Computed values

Compound; Space group; System; Theory; Remark; Result
Ag1 Co1 Zr4; I422; -; PBEsol; -; volume per atom 19.1 Å³ per atom
Ag1 Rb5 Te3; P-62m; -; LDA; -; theoretical smallest valence-to-conduction band gap at the same k-point 1.011 eV
Cd5SSe4; I-4m2; -; PBEsol; -; average electron effective mass 0.06 m0
perovskite potassium nickel trifluoride; -; -; LDA+U; not the ground state; volume per atom 11.8 Å³ per atom
Sc2InHf2N5; R-3m; +2% uniaxial strain along [11-20]; MACE-MPA-0 (machine-learned potential); -; volume per atom 13.7 Å³ per atom
Co1 Ni2 Si6; P-3m1; -0.5% equibiaxial strain in (0001); GFN1-xTB (tight binding); -; "strain energy per atom 0.412 meV atom⁻¹; mean in-plane stress σ_∥ (positive = tensile) -0.977 GPa"
strontium titanate; P4mm; -; GLLB-SC; doubtful; harmonic average of the effective mass of holes over crystal directions 1.355 m0
Ni7 Si4; P-6m2; +1% biaxial strain parallel to (0001), zero out-of-plane strain; PBE; -; density of states N(E) averaged over approximately E_F ± 0.4 eV 0.495 states/eV per atom